First-principles data

We ran DFT (LDA) on Au2AgSn (I-4m2) (remark: doubtful: it includes the strain energy of another functional's geometry) and found that its formation energy per atom is -0.07 eV per atom. We ran DFT (r2SCAN) on cubic ZnRh2O4 (Fd-3m, No. 227) and found that its lowest zone-centre optic mode frequency (negative when imaginary) is 170.1 1/cm, its average lattice thermal conductivity at 300 K is 50.63 W/m·K and its lattice thermal conductivity (κxx + κyy + κzz)/3 at 300 K with one isotope per element is 52.86 W/m·K.